Q: What does HSE06 give for orthorhombic Zr2MgIn (space group Cmmm, no. 65)?
A: The N(E) within ~0.2 eV of EF is 0.566 states/eV per atom and the average Fermi velocity is 4.331 10⁵ m/s.

Q: What does vdW-DF-C09 give for TiIr (space group Cmcm)?
A: The N(E) within ~0.2 eV of EF is 0.864 states/eV per atom.